Calculated properties

DFT (r2SCAN) predicts that V_O defect in amorphous In-Hf oxide, In/Hf = 5/1 (remark: a learned potential made the glass; probably too shallow; leaves out levels buried in the valence band; some of its traps are shallow in r2SCAN, and may ionise in a larger cell) has a site-to-site spread (SD) of the occupied defect Kohn-Sham eigenvalue, charge state 0 of 0.36 eV. DD-PBE0 predicts that an O vacancy in amorphous In-Sn-Zn oxide (In:Sn:Zn = 1:1:1) (remark: a learned potential made the glass; leaves out levels buried in the valence band; some of its traps are shallow in r2SCAN, and may ionise in a larger cell) has a site-to-site spread (SD) of the occupied defect Kohn-Sham eigenvalue, charge state 0 of 0.33 eV.